- the transition state in the aqueous cleavage of the P-O bond of PO(OH)2-OSi(OH)3 (a cluster model of phosphosilicate glass) by H3PO4, 3 further explicit waters, etchant at 1 mol/L, direct path with no adduct; at this point: P-O forms, P-O breaks and H transfer: ωB97M-V/SMD//B3LYP-D4 q_IAO(central P) 2.15 e, IAO atomic charge on the departing O atom -0.92 e, P-O WBO (bond being formed) 0.15